Calculated properties

Q: What does HSE06 give for Br on O's site in monoclinic HfO2 [P21/c] (charge +2, spin 1/2, on the O site with 3 Hf at a mean 2.08 Å, about C1 symmetry, nucleus: O with 4 Hf at 2.17 to 2.28 Å, 4.89 Å from the atom with the most spin) (remark: this charge is never the stable one)?
A: The ¹⁷O hyperfine coupling (Axx + Ayy + Azz)/3 is -7.17 MHz, the A_dip(¹⁷O) (A∥ = A_iso + 2A_dip) is -4.22 MHz, the ¹⁷O quadrupolar coupling constant CQ is -0.68 MHz, the EFG asymmetry (Vxx − Vyy)/Vzz is 0.39, the ∫(ρ↑ − ρ↓) dV over the atom's Voronoi cell is 0.026 electrons and the s-orbital spin population in the atom's PAW sphere is 0.001 electrons.

Q: What does r²SCAN+rVV10 give for a single Co adatom on S-covered Pt(111) (θ_S = 0.25 ML) (remark: not checked against measurements; the added element's arrangement is assumed)?
A: The Ed (hopping, easiest direction) is 0.370 eV.

Q: What does r²SCAN-D4//ωB97X-D3(BJ) give for the vapor-phase ligand-exchange reaction of V(N(CH₃)₂)4 with SiH₂Cl₂ to V(N(CH₃)₂)3Cl + SiH₂ClN(CH₃)₂ (remark: not checked against measurements; part of the path wasn't followed, so the barrier may be higher)?
A: The 298 K activation enthalpy for the doublet channel measured from the separated-reactant asymptote is 25.3 kJ mol⁻¹.

Q: What does r²SCAN ΔSCF give for a Zn atom occupying a Cu lattice site (Zn(Cu)) in cuprite (Cu₂O) (charge -1, atom: O with 3 Cu at 1.83 to 1.88 Å and 1 Zn at 1.98 Å, 2.0 Å from the defect) (remark: such values missed their lab check)?
A: The initial-state O 1s binding-energy shift with respect to the pristine crystal is -0.79 eV.

Q: What does rev-vdW-DF2//r²SCAN+rVV10 give for the reaction PH* → P* + H* (decomposition of an adsorbed fragment; the group's H moves to a surface Ge atom that is bonded to its site) bridging neighbouring atoms of two dimers in one row (Ge and Ge) on otherwise bare Ge(001)-(2×1) (surface cell area 2.56 nm²) (remark: not checked against measurements; the surface rearranged as it relaxed)?
A: The ΔEr to the product at the lowest-energy site found is -0.09 eV.

Q: What does PBEsol on r²SCAN+rVV10 geometries give for the 8-cation-layer unsupported (100) slab of anatase TiO₂ (space group I41/amd) (2×1 cell of 72 Å² with 2 (O → 2 Cl) exchanges per face) (remark: not checked against measurements; these methods wrongly put other TiO2 phases below rutile)?
A: The formation energy relative to bulk rutile (P42/mnm) phase and gas-phase HCl and H₂O at 0 K is 5.0 meV per cation and the E_bulk(parent crystal) − E_bulk(rutile, P42/mnm) is -63.4 meV per cation.

Task: estimate the ωB97M-V/SMD//B3LYP-D4 result for water attack on cluster-modeled ScN (Sc(OH)₂(H₂O)-NHSc(OH)₂(H₂O)) with Sc-N bond rupture in aqueous solution (3 extra explicit H2O, pure water, hydrolysis reaction) (remark: this method missed its lab check; includes the metal's uptake of water; the metal may hold too few waters; forms with a further bridge, which can be much lower, were left out).
Answer: G(product complex) − G(separated reactants) at 25 °C -128.2 kJ mol⁻¹

Task: estimate the r²SCAN-D4 on a saddle from the learned potential OrbMol-v2 result for the gas-phase ligand exchange TiH(N(CH3)2)2Cl + SiH4 → TiH2(N(CH3)2)2 + SiH3Cl (remark: not checked against measurements; DFT didn't confirm this saddle).
Answer: TS electronic energy relative to the isolated reactants (singlet surface, step 2 of 2) 105.1 kJ mol⁻¹

Task: estimate the rev-vdW-DF2 result for the reaction CHCHCH* → CHCHC* + H* on Si-terminated Mo5Si3(110) (remark: the barrier may be too low, as DFT didn't follow the whole path; the barrier may be far too high, as the path may not begin at the reactant's lowest pose).
Answer: d(C–H) at the transition state for the bond being cleaved 1.72 Å, ν_imag of the transition state (magnitude, slab frozen) 828 cm⁻¹, Q_ads^TS (Bader, net) -2.09 e and ZPVE correction to the forward barrier height -0.18 eV

Task: estimate the HSE06 result for a Ta atom occupying a Ge lattice site (Ta(Ge)) in rutile GeO₂ [P4₂/mnm] (most favourable atomic arrangement for each defect charge) (remark: not checked against measurements).
Answer: V_rel (q = +1, EF = VBM) 7.5 Å³, Ω_rel for q = +1 with EF at the conduction-band minimum 15.9 Å³, rate of change of the formation energy with equibiaxial tensile strain in (001), charge +1, Fermi level at the top of the valence band -120 meV/% and formation energy change per unit tensile strain under [100] uniaxial stress, q = +1, EF at the valence band maximum -33 meV/%

Task: estimate the HSE06 on r²SCAN geometries result for Mg-substituted GaAlAs₂ (P-4m2, 12.5% of the Ga sublattice, dopant concentration 1.4×10²¹ cm⁻³) (ordered-alloy model without spin-orbit coupling, periodic arrangement of neutral dopant atoms, undoped bulk r2SCAN cell dimensions) (remark: not checked against measurements).
Answer: undoped-host Γ-valley offset EΓ − Ec 0.049 eV, doping-induced change in the conduction valley offset EΓ − Ec 0.020 eV, Ec(0.94 of Γ→M) − E_CBM in the undoped host 0.254 eV and change in the conduction valley energy at 0.94 of the Γ→M path relative to the band edge due to doping -0.102 eV

Q: What does ωB97M-V/SMD//B3LYP-D4 with 12 explicit outer waters and a learned potential's vibrations give for the aqueous conversion of [Ta(C3H2O4)(C3H3O4)(OH)3]⁻ (octahedral, singlet, ligand bound by 3 carboxyl O, protonated at carboxyl O) to [Ta(C3H2O4)2(OH)2]⁻ (octahedral, singlet, ligand bound by 4 carboxyl O) (balanced by liquid water; ligand, in any protonation state: malonate) (remark: not checked against measurements; unsure by about 10 kJ/mol)?
A: The standard Gibbs energy change (ΔG°, 25 °C) is 9.0 kJ mol⁻¹.

Q: What does r²SCAN on HSE06 geometries give for a pair made of a F atom occupying a C lattice site and C on the Si site (F(C)–C(Si)) in 4H-SiC [P6₃mc] (4H polytype, charge +2, spin 1/2, on the hexagonal site of Si and the quasi-cubic site of C, about Cs symmetry, nucleus: Si with 4 C at 1.89 to 1.97 Å, 3.16 Å from the atom with the most spin)?
A: The ∫(ρ↑ − ρ↓) dV over the atom's Voronoi cell is 0.037 electrons.

Q: What does LAK on r²SCAN geometries give for an O atom (bonded to 1 In and 2 Zn; 2.78 Å from the defect) at an O vacancy holding one H (charge -1; as H on metal; the missing O was bonded to 2 Ga and 1 Zn; nearest metals Ga at 1.5 Å, Ga at 1.7 Å, Zn at 2.1 Å, Zn at 3.2 Å and Zn at 3.4 Å) in amorphous In-Ga-Zn oxide (In:Ga:Zn = 1:1:2) (remark: such values missed their lab check; a learned potential made the glass; metals trap two of the electrons, and in HSE06 such forms are almost never as stable as charge +1)?
A: The C_Q (e²qQ/h) of ¹⁷O is 3.56 MHz.

Task: estimate the PBEsol result for randomly distributed substitutional Ge on Al sites in Al₃Sc [Pm3̄m] (2.9 defects per 100 lattice sites, i.e. 4% of the Al sublattice).
Answer: DOS at EF 0.36 states/(eV atom)

Task: estimate the r²SCAN+rVV10 result for one NH3 molecule in borophosphosilicate glass with a 3:2:14 molar ratio of boron to phosphorus to silicon (model composition Si₂₈B₆P₄O₇₅) (at one cell's bottleneck, in a ring of 9 Si, 1 B, 2 P and 12 O atoms, centred 2.25 Å from the nearest atom of the undisturbed glass, closest contact H to O 2.10 Å) (remark: the glass is a bond-switching model; the barrier is only a lower bound for its path; a lower path may be missing).
Answer: hop length d over the migration barrier 2.2 Å, maximum net host-atom displacement Δr_max for the jump 0.3 Å, ΔE‡ for that one hop from the shallower to the deeper site (coarser settings) 0.22 eV and single-jump Ea from the more stable side (coarser settings) 0.59 eV